Crystal  Space group  System  lab value  Theory  Result
KSbTeO6  P312  -  -  DFT-r2SCAN  formation energy -1.5 eV per atom
ThCu2As2  P-3m1  -  -  DFT-HSE06  computed band gap 0.5 eV
beta-GaSe  P63/mmc  -  electronic permittivity 7.44 (hexagonal, in the basal plane)  DFT-r2SCAN  electronic permittivity by r2SCAN 7.02
IrTh  Pnma  -  -  DFT-r2SCAN  net magnetic moment 0.0 μB per atom
Ga₃V  I4/mmm  -  -  DFT-r2SCAN  net magnetic moment 0.0 μB per atom
AuLiAs  F4̄3m  -  -  DFT-r2SCAN  formation energy -0.4 eV per atom
Zn₃MgNaP₃  R3m  -  -  DFT-PBEsol  net magnetic moment 0.0 μB per atom
BeZnGe₂N₄  Pmn2₁  -  -  r²SCAN+rVV10  density 5.65 g/cm³; energy above competing phases 19 meV/atom; cohesive energy 4.70 eV/atom
calcium boride  Pm3̄m  -  band gap 1.0 eV (at X point, approximate, ARPES), density 2.49 g/cm³ (298 K)  DFT-HSE06  computed least direct gap 0.41 eV; density 2.47 g/cm³; energy above competing phases -145 meV/atom
tetragonal Pb₂CsBr₅  -  -  -  HSE06+D3  formation energy -1.3 eV per atom
TiCuLi₃Se₄  P4̄2m  temperature: 600, doping: 21  -  r²SCAN's bands with HSE06's correction to the gap (with spin-orbit coupling)  computed band gap with spin-orbit coupling, negative for an overlap 2.34 eV
LaBaON  Cc  -  -  r²SCAN+rVV10  net magnetic moment 0.0 μB per atom
Na₂Ge₂Se₅  Cmcm  -  -  r²SCAN+rVV10  formation energy -0.7 eV per atom
AlY₃N  Pm3̄m  -  -  DFT-r2SCAN  density 4.71 g/cm³; energy above competing phases -74 meV/atom; cohesive energy 5.21 eV/atom; states at Fermi level 0.40 per eV per atom
TiBeSr₂O₅  Imma  -  -  DFT-r2SCAN  density 4.87 g/cm³; energy above competing phases 59 meV/atom; cohesive energy 6.12 eV/atom
NiMgSb  Pnma  wavelength: 633, thickness: 10  -  DFT-PBEsol  chroma C* 7; share of sunlight that a flat surface absorbs 49 %; transmittance of daylight through a film 10 nm thick 30 %; width of the hyperbolic range of photon energy 0.00 eV; contrast of the reflectance between polarisations at 633 nm 5 points; redness a* less yellowness b* 2